Simulation summary

rhombohedral BeZn4S5 in R3m, (11-20) face, slab thickness = 3.7 Å by DFT (PBEsol) => IP 6.25 eV
Rb2HgGeSe4, slab cut parallel to the (001) plane, ~14 Å thick, indexed on the ordered crystal's axes, outermost Se replaced by Te by HSEsol (remark: doubtful: the cells may differ in a second way, such as a distortion that only some of them made, so their differences needn't come from the stated change) => IP 4.83 eV
trigonal GeBiTe3 in P-31m, ultrathin sheet, 3-layer-thick film by r²SCAN+D3(BJ) => IP 5.14 eV
GaAlSeS in P3m1, sheet, 1 layer by HSE06+D3 (remark: doubtful) => IP 6.08 eV